DFT results

MoS3 (space group Cm) was studied in r2SCAN+rVV10, where its formation energy equals -0.71 eV per atom. Experimentally, MoS3 (phase not stated) has a formation enthalpy of -61.2 kcal/mol, or -0.663 eV/atom (298 K).
Gd2Zn2O5 (space group #10) was studied in r2SCAN, where its formation energy equals -2.69 eV per atom.
RuAl2Si (space group #166) was studied in r2SCAN, where its formation energy equals -0.32 eV per atom.
YWO4 (space group #13) was studied in r2SCAN+U, where its formation energy equals -2.98 eV per atom.
Within r2SCAN+U, Ni2WO6 (space group #147) is found to have a formation energy of -1.48 eV per atom.
Within r2SCAN, CaIn2TiO6 (space group #146) is found to have a formation energy of -2.58 eV per atom.
PdPt7 (space group Fm-3m) (no spin) was studied in r2SCAN, where its formation energy equals -0.01 eV per atom.
Y4Sc5Zr2Rh9B16 (space group #166) was studied in r2SCAN, where its formation energy equals -0.87 eV per atom.
aluminum oxide (Al2O3) (space group #12) was studied in r2SCAN, where its formation energy equals -3.25 eV per atom. Measurements on Al2O3 (α, R-3c) find a formation enthalpy of -1675.7 kJ/mol.
Within r2SCAN+rVV10, ferrous sulfide (FeS) (space group #189) is found to have a formation energy of -0.47 eV per atom. In the lab, FeS (phase not stated) shows a formation enthalpy of -96.2 kJ/mol (298 K).
aluminium monofluoride (AlF) (space group #143) was studied in r2SCAN, where its formation energy equals -2.52 eV per atom.
Cu2HfO3 (space group #161) was studied in r2SCAN, where its formation energy equals -2.05 eV per atom.
InNbWN4 (space group #8) was studied in r2SCAN, where its formation energy equals -0.51 eV per atom.
Within r2SCAN+rVV10, Li2InBi (space group #225) is found to have a formation energy of -0.39 eV per atom.
Within r2SCAN, Nb4Mn6BeZn (space group P-3m1) is found to have a formation energy of -0.07 eV per atom.
Within r2SCAN, Y2Sc3Ni3 (space group #63) is found to have a formation energy of -0.29 eV per atom.
Within r2SCAN, LiNdCu2O4 (space group #123) is found to have a formation energy of -1.83 eV per atom.
AgHg6InSi4O4F24 (space group #5) was studied in r2SCAN, where its formation energy equals -2.36 eV per atom.
Ag10W3O14 (space group #3) was studied in HSE06, where its formation energy equals -0.94 eV per atom.
MgVSiO4 (space group #74) was studied in HSE06, where its formation energy equals -2.79 eV per atom.
Sr2Nb2O5 (space group P4/mmm) was studied in r2SCAN, where its formation energy equals -2.86 eV per atom.
Within vdW-DF3-opt2, Ge2Sb2Te2Se3 (space group #156) is found to have a formation energy of -0.18 eV per atom.
MnWO4(SeO3) (space group #166) was studied in r2SCAN+U+rVV10, where its formation energy equals -1.61 eV per atom.
Within r2SCAN, MnAuSi2 (space group #25) is found to have a formation energy of -0.13 eV per atom.